[DFT-r2SCAN] Mg3ZnSe4 (P-43m), (331) surface: surface energy = 0.7 J/m²
[DFT-r2SCAN] YCu2Sb2 (Cmcm), (170) surface: surface energy = 0.8 J/m²
[DFT-r2SCAN] Ba3Sr4O7 (Immm): formation energy = -2.8 eV per atom
[DFT-r2SCAN] (221)-oriented ThBi surface (Pm-3m): surface energy = 0.8 J/m²
[DFT-r2SCAN] NaSbTe2 (R-3m): shear modulus = 19 GPa, Young's modulus = 47 GPa
[DFT-r2SCAN] LiPd2Tl (I4/mmm): formation energy = -0.4 eV per atom
[DFT-HSE06] Sc2AgSe (P63/mmc): theoretical band gap = 0.0 eV
[DFT-r2SCAN] Sr2CaP2 (Pnma): net magnetic moment = 0.0 μB per atom
[DFT-r2SCAN] Y3InO6 (R-3): density = 5.47 g/cm³, energy above competing phases = 9 meV/atom, cohesive energy = 6.52 eV/atom
[DFT-r2SCAN] LiInGeO4 (Pnma), (001) surface: surface energy = 1.1 J/m²
[r2SCAN+rVV10] Ti6C5 (C2/m): volume = 11 Å³ per atom
[DFT-r2SCAN] CoNi7Si8 (P-1): formation energy = -0.5 eV per atom
[DFT-r2SCAN] (201)-oriented Dy2InGe2 surface (P4/mbm): work function = 3.9 eV
[DFT-r2SCAN] (01-12)-oriented delafossite copper indium oxide surface (R-3m): adsorption energy of H2O on a metal or metalloid ion = -0.75 eV, adsorption energy of NH3 on a metal or metalloid ion = -0.95 eV, adsorption energy of H2O on a metal or metalloid ion less that of NH3 = 0.20 eV
[DFT-r2SCAN] In3AsSe6 (Cm): volume = 28 Å³ per atom
[the study of adsorption in HSE06 (starting from r2SCAN's structures)] LiGe2N3 (Cmc21), (110) surface: adsorption energy of NH3 by HSE06 = -1.43 eV